Formula  System  Method  Remark  Result
single Ru adatom on the Cu(100) surface alloy with 25 at.% Cr in the outermost layer  -  RPBE  the same calculation in r2SCAN+rVV10 missed its lab check on metal adatoms; functionals disagree on its spin; the added element's arrangement is assumed  adsorption energy from the free atom (negative if bound) -4.076 eV
the aqueous cleavage of the Si-O bond of SiF3-OSO2OH (a cluster model of SiO2 in sulfuric acid) by acid hydrolysis with H3O⁺  3 further explicit waters, etchant at 1 mol/L, associative path  r2SCAN-D4/SMD//B3LYP-D4  this method missed its lab check; the change with temperature is unreliable; a lower path may exist; probably too high, as the hydronium must stay beside the bond  log10 of the Eyring rate per bond in s⁻¹ (80 °C, 1 mol/L of etchant) 8.7; log10 of the Eyring rate per bond in s⁻¹ (160 °C, 1 mol/L of etchant) 7.6
a-In–Ga–Zn–O with cation ratio In:Ga:Zn = 5:1:3  O atom (bonded to 1 In, 1 Ga and 2 Zn; 2.59 Å from the defect) at an O vacancy holding one H (charge -1; as H on metal; the missing O was bonded to 1 Ga and 2 Zn; nearest metals In at 1.6 Å, In at 1.8 Å, Zn at 1.9 Å, Zn at 3.5 Å and In at 3.6 Å)  r2SCAN  not checked against measurements; a learned potential made the glass; it may ionize in a larger cell; metals trap two of the electrons, and in HSE06 such forms are almost never as stable as charge +1; without the cell's charged background, about 0.2 eV higher per unit of positive charge; with the core hole its sign may differ  initial-state O 1s binding-energy shift (relative to its element's mean in the defect-free film) -0.14 eV; initial-state O 1s binding-energy shift (relative to the same atom without the defect) -0.06 eV
InMe3 adsorbed on bare Ge(100), with buckled dimers (p(2×2))  coverage 0.78 per nm², reacted: split into InC2H6 (on Ge) and CH3 (on Ge), 1 In-C bond opened  r2SCAN+rVV10  -  shortest bond from adsorbate In to surface Ge 2.60 Å; shortest bond from adsorbate C to surface Ge 1.97 Å